Simulation summary

Crystal  Space group  Functional  Polarization extinction ratio (PER) of the wire grid at 365 nm [dB]  WGP transmission T (λ = 365 nm) [%]
Ba₃Mn₂O₈  R3̄m, no. 166  Meep, on r2SCAN with the gap of HSE06  0.1  96
BaV₃O₈  P2₁/m, no. 11  Meep, on r2SCAN+U with the gap of HSE06  3.5  88
BaGaBi₂  C2/c, no. 15  Meep, on r2SCAN  27.9  67
CuSi  Immm, no. 71  Meep, on r2SCAN  25.1  65